Task: estimate the HSE06 on r2SCAN geometries result for an O atom (bonded to 4 In; 3.18 Å from the defect) at an O vacancy holding two H (charge +2; as one H on metal and a hydroxyl; the missing O was bonded to 3 In; nearest metals In at 2.1 Å, In at 2.1 Å, In at 2.2 Å, In at 3.0 Å and In at 3.5 Å) in amorphous oxide with a metal composition of In:Ga:Zn = 4:1:1 (remark: such values missed their lab check; a learned potential made the glass; the structure isn't a minimum in HSE06).
Answer: quadrupole coupling C_Q of ¹⁷O 1.72 MHz

Q: What does transition-state theory on r2SCAN+rVV10 with PBEsol's prefactor give for a single Ir adatom at a B step (with a triangular microfacet), with Co in every second site of its edge, of Ir(111) (remark: this method missed its lab check on barriers; the adatom is metastable, as it's lower once it enters or rearranges the surface; the added element's arrangement is assumed)?
A: The rate per path of hopping along the step's foot (25 °C) is 0.0016 s⁻¹, the rate per path of hopping along the step's foot (100 °C) is 1.6 s⁻¹, the rate per path of hopping along the step's foot (250 °C) is 4100 s⁻¹ and the rate per path of hopping along the step's foot (400 °C) is 320000 s⁻¹.

Q: What does BEEF-vdW on rev-vdW-DF2 geometries give for an ordered monolayer of the phosphonic acid C8H19O3P (R-PO(OH)2 → RPO3H* + ½ H2, R = octyl) on unmodified ZrN (100) surface (1-molecule cell, 4.77 molecules/nm²) (remark: not checked against measurements)?
A: The reaction energy per molecule (from the uncoated surface and the gas, negative if favourable) is -4.03 eV and the work function of the uncoated surface is 2.72 eV.

Task: estimate the ωB97X-D3(BJ) result for the product-complex minimum on the gas-phase potential energy surface for the protolysis TiH2Br2 + H2 → TiH3Br + HBr (multiplicity = 1).
Answer: entropy at 298 K and 1 bar relative to the separated reactants -100.5 J/(mol K) and total Hirshfeld charge on the first reactant's atoms 0.01 e

Task: estimate the DFT (r2SCAN) result for a copper-on-tantalum substitution in tantalum nitride (TaN) (P-62m, #189) (lowest-energy inequivalent site, rich limits bounded by the elemental phases or spontaneous vacancy formation, competing compounds not considered) (remark: not checked against measurements; may not be converged with the cell's size).
Answer: solution energy (Ta-rich, Cu from bulk Cu) 3.56 eV and solution energy (N-rich, Cu from bulk Cu) 0.86 eV

Task: estimate the HSE06+D3(BJ) result for an O vacancy near the interface of amorphous HfO2 on one-layer WSe2 (a-HfO2 side, 4.6 Å from interface 1, site with 4 Hf nearest neighbors) (remark: one site in one model; a metastable level; this method missed its lab check).
Answer: vertical level above valence band of monolayer WSe2 (charge 0 to +1) 0.57 eV, relaxation energy after the vertical transition (charge 0 to +1) 0.98 eV and mass-weighted displacement ΔQ between the charge states (+1/0) 4.0 amu^½ Å

Task: estimate the r2SCAN-D4//ωB97X-D3(BJ) result for the product complex of the gas-phase protolysis TaH3Cp2 + N2H4 → TaH3(NH2NH)Cp + CpH (multiplicity = 1) (remark: not checked against measurements).
Answer: enthalpy at 298 K relative to the separated reactants 59.5 kJ/mol

Q: What does DFT (r2SCAN) give for interstitial hydrogen in calcium fluoride (CaF2) (Fm-3m, #225) (N↑ − N↓ equivalent to 1 μB at q = 0 and 0 μB at q = -1) (remark: one charge is never the lowest (negative U); such barriers missed their lab check, and real ones can be far lower)?
A: The classical capture barrier from the configuration-coordinate curves (electron capture at charge 0) is 0.24 eV, the Marcus capture barrier (electron capture at charge 0) is 0.21 eV, the classical capture barrier from the configuration-coordinate curves (hole capture at charge -1) is 0.88 eV and the Marcus capture barrier (hole capture at charge -1) is 0.83 eV.

Task: estimate the DFT (r2SCAN) result for an O atom (bonded to 1 Ga and 3 Zn; 2.73 Å from the defect) at an O vacancy (charge +2; the missing O was bonded to 1 In, 1 Ga and 2 Zn; nearest metals In at 2.2 Å, Zn at 2.3 Å, Ga at 2.5 Å, Zn at 2.6 Å and In at 3.6 Å) in amorphous In-Ga-Zn oxide (In:Ga:Zn = 3:2:1) (remark: such values missed their lab check; a learned potential made the glass; includes a lasting rearrangement of the glass).
Answer: quadrupole coupling C_Q of ¹⁷O 2.80 MHz and field-gradient asymmetry η 0.76

Q: What does transition-state theory with Eckart tunneling on ωB97M-V//ωB97X-D3(BJ) give for the homogeneous gas-phase protolytic reaction between Sn(CH3)4 and PH3 producing Sn(CH3)3(PH2) and CH4 (remark: this method missed its lab check on rates)?
A: The log10 of the rate constant in cm³ molecule⁻¹ s⁻¹ (100 °C, high-pressure limit) is -45.1, the log10 of the rate constant in cm³ molecule⁻¹ s⁻¹ (200 °C, high-pressure limit) is -38.4, the log10 of the rate constant in cm³ molecule⁻¹ s⁻¹ (300 °C, high-pressure limit) is -33.9 and the log10 of the rate constant in cm³ molecule⁻¹ s⁻¹ (400 °C, high-pressure limit) is -30.7.

Q: What does DFT (r2SCAN) give for P on C's site at the C core of the Lomer edge dislocation in SiC (F-43m) (Burgers vector 1/2⟨110⟩, line along ⟨110⟩, glide plane (001), core structure: 5/7 ring, one defect per 12.3 Å of line) (remark: this method missed its lab check in Si; the crystal between the cell's cores is strongly sheared)?
A: The binding energy to the dislocation (positive if they attract, charge +1) is 1.39 eV.

Task: estimate the DFT (PBEsol) result for rock-salt MgO with 1 Ge on Mg sites and 1 Mg vacancy in a 16-formula-unit supercell (lowest-energy arrangement found, stress-free, space group I4/mmm, pseudocubic axes with a ≤ b ≤ c, single domain at 0 K, clamped strain) (remark: not checked against measurements; r2SCAN+rVV10 misses the rise in permittivity seen in real (Be,Mg)O films).
Answer: permittivity between fields of ±1 MV/cm (along b) 11.6, polarization induced by 1 MV/cm (along b) 0.94 μC/cm² and energy density stored at 1 MV/cm (along b) 0.47 J/cm³

Q: What does r2SCAN ΔSCF on r2SCAN+rVV10 geometries give for a C atom (in C5HF6O2; bonded to 3 F and C; C-F 1.31 to 1.47 Å, C-C 1.50 Å) of reacted hexafluoroacetylacetone (enol) (split into C5HF6O2 (on Ga and N) and H (on N)) on bare GaN(10-10) (coverage 1.01 per nm²) (remark: not checked against measurements; other products may be lower)?
A: The initial-state part of the C 1s shift (relative to C bonded to 3 F and C in gaseous Hhfac, 1.34, 1.34, 1.34 and 1.52 Å from its heavy neighbours) is -0.08 eV.

Q: What does r2SCAN+rVV10 give for the reaction Ga(CH3)3(g) → Ga(CH3)2* + CH3* (dissociative adsorption; Ga(CH3)2 goes to the N atom and CH3 to the In atom) at two bonded surface atoms (bare In and bare N) on bare InN(11-20) (1.40 nm² supercell)?
A: The length of the new Ga-N bond in the product is 1.88 Å and the length of the new C-In bond in the product is 2.17 Å.

Task: estimate the rev-vdW-DF2 result for the reaction CH3NC(CH3)NCH2* → CH3NC(CH3)NCH* + H* on Cu(111) (remark: this method missed its lab check).
Answer: activation barrier from the adsorbed reactant 1.14 eV and energy of the transition state relative to the gas-phase reactant -0.40 eV

Task: estimate the r2SCAN molecular dynamics result for the recoil ejection of N from the surface of initially bare Mo(100), then modified (added N: 15.2 per nm²) (kick along the outward normal to the N atom, which has 3 N-Mo bonds to the surface and is outermost, 0.79 nm² cell at 0 K, one trajectory after a recoil of 8.299 eV).
Answer: magnetic moment within the N's atomic spheres (at 5.23 fs) 0.00 μB, magnetic moment within the N's atomic spheres (at 11.76 fs) 0.00 μB, magnetic moment within the N's atomic spheres (at 21.47 fs) 1.39 μB, magnetic moment within the N's atomic spheres (at 32.94 fs) 1.65 μB and magnetic moment within the N's atomic spheres (at 52.46 fs) 1.81 μB

Task: estimate the PBEsol on HSE06 geometries result for an N vacancy (charge -1; 5.1 Å into the amorphous Si3N4 from the interface at the Ga face (0001) of GaN; nearest its centre are Si at 1.7 Å, Si at 2.0 Å and N at 2.7 Å) in a stack of Si3N4 on the polar faces of GaN (remark: atoms' shifts narrowly missed their lab check; one small model of the interface; includes a wider rearrangement of the stack; atoms move off their sites; a lower structure may be missing).
Answer: initial-state Si 2p binding-energy shift caused by the defect (one atom 3.0 Å from the defect's centre) -0.91 eV, initial-state N 1s binding-energy shift caused by the defect (one atom 3.1 Å from the defect's centre, the 3rd highest in value of 3 sorts there) -0.80 eV, initial-state N 1s binding-energy shift caused by the defect (one atom 3.1 Å from the defect's centre, the 2nd highest in value of 3 sorts there) -0.52 eV, initial-state N 1s binding-energy shift caused by the defect (one atom 3.1 Å from the defect's centre, the highest in value of 3 sorts there) -0.41 eV, initial-state Si 2p binding-energy shift caused by the defect (one atom 3.1 Å from the defect's centre) -0.55 eV and initial-state N 1s binding-energy shift caused by the defect (one atom 3.2 Å from the defect's centre) -0.32 eV

Q: What does PBEsol ΔSCF on r2SCAN+rVV10 geometries give for a C atom (bonded to 3 H and Ga; one of 3 alike) of intact adsorbed GaMe3 on OH/H-terminated AlN(10-10) (one OH on each top-layer Al, one H on each top-layer N) (adsorption density 1.08 nm⁻²) (remark: not checked against measurements; the surface is metastable, as it has a lower form)?
A: The core-level C 1s binding-energy shift (relative to C bonded to 3 H and Ga in gaseous GaMe3) is -1.73 eV.

Task: estimate the r2SCAN with a full core hole result for an O atom (neighbours Ga at 1.84 Å (which has 4 O), Ga at 1.84 Å (4 O), Ga at 1.96 Å (5 O); 2.37 Å from the defect) at an O vacancy (charge +2; the missing O was bonded to 3 Ga; nearest metals Ga at 2.1 Å, Ga at 2.3 Å, Ga at 2.7 Å, Ga at 2.7 Å and Ga at 3.8 Å) in amorphous ternary oxide containing indium and gallium in a mole ratio of 1 to 5 (broadened by 1 eV, energy scale aligned to the experimental peak of ZnO) (remark: such values missed their lab check; a learned potential made the glass).
Answer: onset of the O K-edge absorption (where the cross-section reaches 0.25 Mb) 532.60 eV, centroid of the O K-edge absorption (over 528 to 548 eV) 539.23 eV, peak energy of the O K-edge absorption (1st of 2 peaks) 535.4 eV and peak energy of the O K-edge absorption (2nd of 2 peaks) 541.3 eV

Q: What does harmonic transition-state theory on r2SCAN+rVV10//rev-vdW-DF2 give for the reaction Cu(P(CH3)3)(acac)* → Cu(CH3C(O)CHC(CH2)O)(P(CH3)3)* + H* on Al-terminated θ-CuAl2(001) precovered with 1.6 acac per nm² (1.83 nm² cell, acac: acetylacetonate) (remark: the same calculation in rev-vdW-DF2 missed its lab check on clean surfaces' barriers; the surface itself rearranges; an adsorbed state may be short-lived; it may split as it lands; may be too fast, as any rise to the separated fragments isn't counted)?
A: The log10 of the forward rate constant in s⁻¹ (200 °C) is -3.4, the log10 of the forward rate constant in s⁻¹ (300 °C) is -0.5 and the log10 of the forward rate constant in s⁻¹ (400 °C) is 1.5.

Task: estimate the r2SCAN-D4//ωB97X-D3(BJ) result for the gas-phase dissociation NbCl4(NEtMe) → NbCl3(NEtMe) + Cl (remark: not checked against measurements).
Answer: bond dissociation energy at 0 K 3.23 eV

Q: What does DFT (PBEsol) give for the band of the Si-N stretch of NH bonded to two Si (mixed with the Si-N stretch of NH2 bonded to Si; one mode per cell) at the reacting site before the step N-H* + Hf(NMe2)4 → N-Hf(NMe2)3* + HNMe2 on a-Si3N4 surface model with NH2 and NH terminations (areal densities of 4.3 and 4.3 nm⁻², respectively) (1.2 nm² surface cell) (remark: one small patch, and a learned potential made the glass)?
A: The mean length of the stretching bonds is 1.719 Å.

Task: estimate the r2SCAN+rVV10//rev-vdW-DF2 result for the reaction Al(CH3CH(CH2)CH3)2* → Al(CH3CH(CH2)CH3)* + CH3CH(CH2)CH3* on Al-terminated D023-ZrAl3(110) (remark: the same calculation in rev-vdW-DF2 missed its lab check; no saddle, as the path falls straight to the products; the top lies below the separated reactants or products).
Answer: energy of the proposed path's top above the adsorbed reactant -0.05 eV

Task: estimate the rev-vdW-DF2//r2SCAN+rVV10 result for the etch reaction CuCl(s) + en(g) → CuCl(en)(g) (en = ethylenediamine) of bulk CuCl (F-43m) (remark: only r2SCAN+rVV10 has a lab check's verdict).
Answer: overall reaction energy per atom removed 0.24 eV